crystal	symmetry	case	functional	remark	result
Co4GaAl3 intermetallic	#47	-	r2SCAN	-	cell parameter a 2.832 Å; b lattice parameter 3.996 Å; lattice constant c 7.996 Å
W3Mo2S10	Cm	-	r2SCAN+D3(BJ)	-	cell parameter a 12.48 Å; b lattice parameter 3.171 Å; lattice constant c 14.22 Å; crystallographic density D_x 6.573 g/cm3; average distance from each atom to its closest neighbor 2.400 Å; angle between the a and c axes of the conventional cell 107.3 degrees
magnesium manganese iodide (Mg2MnI6)	#162	-	r2SCAN+rVV10	-	cell parameter a 7.174 Å; lattice constant c 6.864 Å; crystallographic density D_x 4.695 g/cm3; average distance from each atom to its closest neighbor 2.908 Å; average layer spacing d_avg 6.864 Å
Y6CoCu5 intermetallic	#12	-	r2SCAN	-	cell parameter a 8.428 Å; b lattice parameter 14.58 Å; lattice constant c 4.866 Å
InGa3PAs3	#1	Pb dopant on a Ga site (next to 3 As and 1 P), site fraction 1/12	r2SCAN	-	cell parameter a 4.073 Å; b lattice parameter 7.099 Å; lattice constant c 7.077 Å; mean distance between the dopant and its 4 nearest neighbours 2.747 Å; relative variation of the volume per atom 2.941 %
calcium titanium rhodium arsenide (Ca2TiRh4As3)	#115	Sb dopant on an As site (4-fold site), site fraction 1/9	r2SCAN	-	cell parameter a 4.072 Å; lattice constant c 10.82 Å; mean distance between the dopant and its 4 nearest neighbours 2.616 Å; relative variation of the volume per atom 1.546 %
bismuth vanadium oxide (Bi4V2O11)	#2	-	HSE06	-	cell parameter a 5.748 Å; b lattice parameter 5.753 Å; lattice constant c 8.264 Å
delafossite AgAlO2	#166	Zn dopant on an Ag site, site fraction 1/7	r2SCAN	-	cell parameter a 2.873 Å; lattice constant c 18.39 Å; mean distance between the dopant and its 2 nearest neighbours 2.060 Å; relative variation of the volume per atom -0.496 %
D0c Pt3Al	-	Nb dopant on an Al site, 12.5% Nb doping	r2SCAN	-	cell parameter a 5.509 Å; lattice constant c 7.830 Å; mean distance between the dopant and its 12 nearest neighbours 2.764 Å; relative variation of the volume per atom 0.694 %
Si4GeSn3	Cmm2	-	r2SCAN	-	cell parameter a 8.247 Å; b lattice parameter 8.349 Å; lattice constant c 5.932 Å
L10 NiPt	#123	As dopant on a Ni site, 12.5% As doping	PBEsol	-	cell parameter a 2.720 Å; lattice constant c 3.538 Å; mean distance between the dopant and its 12 nearest neighbours 2.674 Å; relative variation of the volume per atom 1.895 %
Ag2CdGeSe2Te2	C2	-	r2SCAN	-	cell parameter a 13.75 Å; b lattice parameter 6.138 Å; lattice constant c 6.109 Å
TlAsTe2	#166	-	r2SCAN	-	cell parameter a 4.264 Å; lattice constant c 23.59 Å; crystallographic density D_x 7.170 g/cm3; average distance from each atom to its closest neighbor 3.045 Å; average distance between As and its 6 nearest neighbours 2.926 Å
Ti6MoCo5	Immm	Hf substituting for Ti (8-fold site), 1 in 12	PBEsol	-	cell parameter a 4.209 Å; b lattice parameter 5.995 Å; lattice constant c 12.64 Å; mean distance between the dopant and its 8 nearest neighbours 2.634 Å; relative variation of the volume per atom 1.630 %
kesterite-type Cu2ZnGeS4	-	Te dopant on a Ge site, site fraction 1/5	r2SCAN	-	cell parameter a 5.338 Å; lattice constant c 10.65 Å; mean distance between the dopant and its 4 nearest neighbours 2.585 Å; relative variation of the volume per atom 2.335 %
MnAl2 intermetallic	#70	Si dopant on an Al site, 6.25% Si doping	r2SCAN	doubtful: the cells may differ in a second way, such as a distortion that only some of them made, so their differences needn't come from the stated change	cell parameter a 4.714 Å; b lattice parameter 8.039 Å; lattice constant c 8.753 Å; mean distance between the dopant and its 10 nearest neighbours 2.634 Å; relative variation of the volume per atom -2.864 %
scandium zinc aluminum oxide (ScZn3AlO6)	#160	-	r2SCAN	-	cell parameter a 3.216 Å; lattice constant c 41.13 Å
barium zinc oxide (Ba2ZnO3)	#15	Ge dopant on a Zn site, site fraction 1/4	r2SCAN	-	cell parameter a 5.853 Å; b lattice parameter 11.45 Å; lattice constant c 12.71 Å; mean distance between the dopant and its 4 nearest neighbours 2.130 Å; relative variation of the volume per atom 1.826 %
Ga4Al4N7P	#6	Pb dopant on an Al site (site 1 of 4), site fraction 1/8	r2SCAN	-	cell parameter a 5.626 Å; b lattice parameter 3.285 Å; lattice constant c 10.72 Å; mean distance between the dopant and its 3 nearest neighbours 2.270 Å; relative variation of the volume per atom 3.698 %
NiAg2Al5	R3m	Zn substituting for Ag (next to 6 Ag and 6 Al), 1 in 8	r2SCAN	-	cell parameter a 2.835 Å; lattice constant c 52.91 Å; mean distance between the dopant and its 12 nearest neighbours 2.820 Å; relative variation of the volume per atom -0.546 %
platinum germanide (Pt3Ge2)	#63	-	r2SCAN	-	cell parameter a 3.504 Å; b lattice parameter 12.22 Å; lattice constant c 7.570 Å
Y6Co2Zn intermetallic	#71	Ta dopant on an Y site (13-fold site), site fraction 1/24	r2SCAN	-	cell parameter a 9.310 Å; b lattice parameter 9.503 Å; lattice constant c 9.743 Å; d_avg (doped site to nearest atom) 2.345 Å; relative variation of the volume per atom -1.642 %
MgMo2Rh3	P4/mmm	-	r2SCAN	-	cell parameter a 2.800 Å; lattice constant c 11.19 Å; crystallographic density D_x 9.931 g/cm3; average distance from each atom to its closest neighbor 2.697 Å; average distance between Rh and its 12 nearest neighbours 2.747 Å
PdZrMoSe6	Cm	-	r2SCAN+rVV10	-	cell parameter a 12.38 Å; b lattice parameter 3.415 Å; lattice constant c 10.41 Å
Cr3Si-type Mo3Si	-	Sr dopant on a Mo site, site fraction 1/24	r2SCAN	-	cell parameter a 4.923 Å; mean distance between the dopant and its 14 nearest neighbours 2.929 Å; relative variation of the volume per atom 2.376 %
OsSbTe	#14	-	r2SCAN	-	cell parameter a 6.663 Å; b lattice parameter 6.565 Å; lattice constant c 6.734 Å
Mn2Ge	P63/mmc	Ag substituting for Mn (11-fold site), 25% Ag	r2SCAN	-	cell parameter a 4.438 Å; lattice constant c 5.667 Å; mean distance between the dopant and its 11 nearest neighbours 2.825 Å; relative variation of the volume per atom 17.28 %
niobium vanadium oxide (NbVO5)	#11	Ta dopant on a vanadium site, 12.5% Ta doping	HSE06	-	cell parameter a 4.045 Å; b lattice parameter 3.706 Å; lattice constant c 12.30 Å; mean distance between the dopant and its 5 nearest neighbours 1.937 Å; relative variation of the volume per atom 0.445 %
magnesium zinc oxide (Mg5ZnO6)	#123	Ag dopant on a Zn site, site fraction 1/4	r2SCAN	-	cell parameter a 2.993 Å; lattice constant c 12.74 Å; mean distance between the dopant and its 6 nearest neighbours 2.247 Å; relative variation of the volume per atom 1.547 %
La3Ir7Rh2 intermetallic	#166	-	r2SCAN	-	cell parameter a 5.361 Å; lattice constant c 26.59 Å; crystallographic density D_x 14.82 g/cm3; average distance from each atom to its closest neighbor 2.751 Å; closest atom–atom distance 2.618 Å
Sr2In3	Fdd2	-	r2SCAN	-	cell parameter a 11.42 Å; b lattice parameter 16.74 Å; lattice constant c 6.701 Å; crystallographic density D_x 5.391 g/cm3; average distance from each atom to its closest neighbor 3.157 Å; closest atom–atom distance 2.989 Å
Mg3HfAu4	P4/mmm	Cd substituting for Mg (site 1 of 2), 1 in 12	r2SCAN	-	cell parameter a 3.248 Å; lattice constant c 13.70 Å; mean distance between the dopant and its 8 nearest neighbours 2.888 Å; relative variation of the volume per atom 0.486 %